Computed values

1. Be7Si11C4N14 (Pmc2_1): HSE06 heat of formation -1.05 eV per atom